First-principles data

According to DFT-PBEsol, rhombohedral ordered Ga0.5Al0.5 (space group No. 166) ((0001) plane strained biaxially by -3%, remaining dimensions unchanged) (remark: doubtful: the k-mesh, or the interpolation on it, may be too coarse; without LO-TO splitting) has a highest Γ-point phonon frequency of 285 1/cm.
According to DFT-PBEsol, Au3Sn (space group Pm-3m) (remark: without LO-TO splitting) has a highest Γ-point phonon frequency of 126 1/cm.
According to SevenNet-l3i5 (machine-learned potential), CdMgV4O8 (space group F-43m) (remark: without LO-TO splitting) has a highest Γ-point phonon frequency of 629 1/cm.
According to MACE-MPA-0 (machine-learned potential), rhombohedral Hf3Si3N8 (space group No. 146) (remark: without LO-TO splitting) has a highest Γ-point phonon frequency of 783 1/cm.